Calculated properties

* monoclinic SrCuHgF$_6$ in C2: r2SCAN meta-GGA size of the spin moment per copper atom with spin-orbit interaction included 0.77 Bohr magnetons, total spin moment (SOC included) 1.00 μB per formula unit
* orthorhombic Eu$_2$Pt$_3$Si$_5$ in Ibam: r2SCAN meta-GGA size of the spin moment per europium atom with spin-orbit interaction included 6.62 Bohr magnetons
* tetragonal Am$_2$ZrTiO$_6$ in I4/m: r2SCAN+U size of the spin moment per americium atom with spin-orbit interaction included 5.95 Bohr magnetons, size of the spin moment per titanium atom with spin-orbit interaction included 0.33 Bohr magnetons, total spin moment (SOC included) 13.71 μB per formula unit
* rhombohedral Ac$_6$TcO$_{12}$ in R-3: r2SCAN meta-GGA size of the spin moment per technetium atom with spin-orbit interaction included 0.57 Bohr magnetons, total spin moment (SOC included) 0.99 μB per formula unit
* roubaultite (Cu$_2$U$_3$O$_8$(CO$_3$)$_2$(OH)$_2$·4H$_2$O): r2SCAN+U+rVV10 size of the spin moment per copper atom with spin-orbit interaction included 0.75 Bohr magnetons, total spin moment (SOC included) 1.99 μB per formula unit
* RaGdF5 in C2/c: r2SCAN meta-GGA size of the spin moment per gadolinium atom with spin-orbit interaction included 6.84 Bohr magnetons, total spin moment (SOC included) 6.97 μB per formula unit
* PaPuBr6 in C2/m: r2SCAN+rVV10 size of the spin moment per protactinium atom with spin-orbit interaction included 1.22 Bohr magnetons, size of the spin moment per plutonium atom with spin-orbit interaction included 5.06 Bohr magnetons, total spin moment (SOC included) 6.78 μB per formula unit
* monoclinic Mn$_3$NpO$_6$F$_2$ in C2/m: r2SCAN+U size of the spin moment per neptunium atom with spin-orbit interaction included 1.18 Bohr magnetons, total spin moment (SOC included) 13.92 μB per formula unit